Calculated properties

pristine, atomically flat bcc Mo(310), 1×1 surface unit cell by r2SCAN + Boltzmann transport (remark: this method missed its lab check) → 1 − p, with p the Fuchs specularity parameter (0 for specular reflection) 0.568, thickness-normalized surface resistivity contribution, Δρ·t per surface, thick film, current-direction average 7.03 μΩ cm nm, dρ/d(1/t) per surface in the thick-film limit, J ∥ [001] 7.58 μΩ cm nm, dρ/d(1/t) per surface in the thick-film limit, J ∥ [1-30] 6.48 μΩ cm nm, non-specularity 1 − p of electron scattering, unrelaxed geometry (0 if specular) 0.586, slope of film resistivity versus inverse thickness per surface, thick-film limit, if surface scattering were fully diffuse 12.38 μΩ cm nm
P21/m AuAl(010) with one adsorbed H atom per cell, 160 Å² surface cell, cell with β = 92° by LAK + Boltzmann transport (remark: the same calculation in r2SCAN missed its lab check on pure metals; a wider cell would probably scatter more) → 1 − p, with p the Fuchs specularity parameter (0 for specular reflection) 0.330, thickness-normalized surface resistivity contribution, Δρ·t per surface, thick film, current-direction average 6.72 μΩ cm nm, dρ/d(1/t) per surface in the thick-film limit, J ∥ [100] 9.40 μΩ cm nm, added resistivity times thickness per surface of a thick film (current perpendicular to [100]) 4.07 μΩ cm nm, non-specular (diffuse) scattering cross section per defect 15.3 Å², defect-induced increase in the resistivity-thickness product, scaled to a defect density of 1 nm⁻² 3.12 μΩ cm nm
Si-terminated fluorite NiSi2(111) roughened by 0.5 monolayer of its own atoms on random lattice sites, slab cut with its surface layer 0.78 Å above the adjacent (Ni) layer, cell cross section 151 Å², mean of 2 samples by PBEsol + Boltzmann transport (remark: the same calculation in r2SCAN missed its lab check on pure metals) → 1 − p, with p the Fuchs specularity parameter (0 for specular reflection) 0.720, dρ/d(1/t) per surface in the thick-film limit 20.39 μΩ cm nm
annealed fcc Cu(111) surface with 7.9 randomly deposited F atoms per nm², configurational average (2 samples), supercell area A = 89 Å² by r2SCAN + Boltzmann transport (remark: this method missed its lab check) → 1 − p, with p the Fuchs specularity parameter (0 for specular reflection) 0.572, dρ/d(1/t) per surface in the thick-film limit 6.67 μΩ cm nm
O adatom on fcc Ir(111), one per surface cell, surface cell area 102 Å² by LAK + Boltzmann transport (remark: the same calculation in r2SCAN missed its lab check) → 1 − p, with p the Fuchs specularity parameter (0 for specular reflection) 0.700, dρ/d(1/t) per surface in the thick-film limit 4.14 μΩ cm nm, non-specular (diffuse) scattering cross section per defect 22.7 Å², defect-induced increase in the resistivity-thickness product, scaled to a defect density of 1 nm⁻² 1.34 μΩ cm nm
hcp Ru(11-21) with a flat, clean surface, 1×1 surface unit cell by r2SCAN + Boltzmann transport (remark: this method missed its lab check) → 1 − p, with p the Fuchs specularity parameter (0 for specular reflection) 0.655, thickness-normalized surface resistivity contribution, Δρ·t per surface, thick film, current-direction average 5.66 μΩ cm nm, dρ/d(1/t) per surface in the thick-film limit, J ∥ [1-100] 7.31 μΩ cm nm, dρ/d(1/t) per surface in the thick-film limit, J ∥ [11-2-6] 4.01 μΩ cm nm, non-specularity 1 − p of electron scattering, unrelaxed geometry (0 if specular) 0.634, slope of film resistivity versus inverse thickness per surface, thick-film limit, if surface scattering were fully diffuse 8.64 μΩ cm nm
fcc Rh(100) with a p(1×1) O overlayer at 1 ML coverage, 1×1 surface unit cell by PBEsol + Boltzmann transport (remark: the same calculation in r2SCAN missed its lab check; the layer's order was imposed; the layer has no moiré or disorder to scatter from) → 1 − p, with p the Fuchs specularity parameter (0 for specular reflection) 0.339, dρ/d(1/t) per surface in the thick-film limit 2.27 μΩ cm nm
CsCl-type NiAl(110) carrying a lone Ru adsorbate in every surface cell, surface cell area 93 Å² by LAK + Boltzmann transport (remark: the same calculation in r2SCAN missed its lab check on pure metals; a lower electronic state was found but not used) → 1 − p, with p the Fuchs specularity parameter (0 for specular reflection) 0.665, thickness-normalized surface resistivity contribution, Δρ·t per surface, thick film, current-direction average 9.25 μΩ cm nm, dρ/d(1/t) per surface in the thick-film limit, J ∥ [001] 5.59 μΩ cm nm, dρ/d(1/t) per surface in the thick-film limit, J ∥ [1-10] 12.93 μΩ cm nm, non-specular (diffuse) scattering cross section per defect 40.7 Å², defect-induced increase in the resistivity-thickness product, scaled to a defect density of 1 nm⁻² 5.67 μΩ cm nm
fluorite CoSi2(211) with a flat, clean surface, 1×1 surface unit cell by r2SCAN + Boltzmann transport (remark: this method missed its lab check on pure metals) → 1 − p, with p the Fuchs specularity parameter (0 for specular reflection) 0.491, thickness-normalized surface resistivity contribution, Δρ·t per surface, thick film, current-direction average 8.82 μΩ cm nm, dρ/d(1/t) per surface in the thick-film limit, J ∥ [01-1] 5.78 μΩ cm nm, dρ/d(1/t) per surface in the thick-film limit, J ∥ [1-1-1] 11.87 μΩ cm nm, non-specularity 1 − p of electron scattering, unrelaxed geometry (0 if specular) 0.529, slope of film resistivity versus inverse thickness per surface, thick-film limit, if surface scattering were fully diffuse 17.97 μΩ cm nm
Al-terminated θ-CuAl2(001) roughened by 0.5 monolayer of its own atoms on random lattice sites, mean of 2 samples, 144 Å² surface cell by r2SCAN + Boltzmann transport (remark: this method missed its lab check on pure metals) → 1 − p, with p the Fuchs specularity parameter (0 for specular reflection) 0.735, dρ/d(1/t) per surface in the thick-film limit 14.62 μΩ cm nm
single oxygen atom per cell adsorbed on the (110) face of fluorite-phase AuAl2, surface cell area 153 Å² by PBEsol + Boltzmann transport (remark: the same calculation in r2SCAN missed its lab check on pure metals; the bare face reconstructs in this cell) → 1 − p, with p the Fuchs specularity parameter (0 for specular reflection) 0.455, thickness-normalized surface resistivity contribution, Δρ·t per surface, thick film, current-direction average 7.99 μΩ cm nm, dρ/d(1/t) per surface in the thick-film limit, J ∥ [1-10] 7.13 μΩ cm nm, dρ/d(1/t) per surface in the thick-film limit, J ∥ [001] 8.82 μΩ cm nm, non-specular (diffuse) scattering cross section per defect 25.5 Å², defect-induced increase in the resistivity-thickness product, scaled to a defect density of 1 nm⁻² 4.48 μΩ cm nm
Al-terminated D513 Ni2Al3(10-10) with a flat, clean surface, 1×1 surface unit cell by PBEsol + Boltzmann transport (remark: the same calculation in r2SCAN missed its lab check on pure metals) → 1 − p, with p the Fuchs specularity parameter (0 for specular reflection) 0.304, thickness-normalized surface resistivity contribution, Δρ·t per surface, thick film, current-direction average 8.66 μΩ cm nm, dρ/d(1/t) per surface in the thick-film limit, J ∥ [1-210] 3.71 μΩ cm nm, dρ/d(1/t) per surface in the thick-film limit, J ∥ [0001] 13.63 μΩ cm nm, non-specularity 1 − p of electron scattering, unrelaxed geometry (0 if specular) 0.239, slope of film resistivity versus inverse thickness per surface, thick-film limit, if surface scattering were fully diffuse 28.50 μΩ cm nm